First-principles data

## 2H-FeCuO2 [P63/mmc, no. 194], (11-20) surface plane, FeCuO2 termination above FeCuO2
r²SCAN+U results
specific surface energy: 1.03 J m-2